We ran PBEsol on r2SCAN geometries on one impact of a neutral 15 eV He atom on pristine W(100) (incident along the normal, on a line that passes 1.29 Å from W at the top and 1.64 Å from W at the top, slab at 0 K, at the moment of the greatest force on the projectile) (remark: not checked against measurements; one trajectory, not a mean) and found that its E_pot relative to the resting slab plus the isolated projectile is 11.03 eV.

When one impact of a neutral 25 eV Ar atom on Si(100)-(2×1) surface with all dimers doubly occupied by Br (one per dimer atom) (incident along the normal, on a line that passes 0.93 Å from Br 2.1 Å above the top and 0.70 Å from Si at the top, slab at 0 K, at the moment of the greatest force on the projectile) is calculated with RPBE on r2SCAN geometries (remark: not checked against measurements; one trajectory, not a mean), the E_pot relative to the resting slab plus the isolated projectile is 13.29 eV.

When one impact of a neutral 6.8 eV Xe atom on pristine Pt(111) (snapshot at maximum force on the projectile, 45° off normal, 0 K slab, initial line of flight 0.70 and 1.57 Å from two outermost-layer Pt atoms) is calculated with RPBE on r2SCAN geometries (remark: not checked against measurements; one trajectory, not a mean), the E_pot relative to the resting slab plus the isolated projectile is 4.27 eV.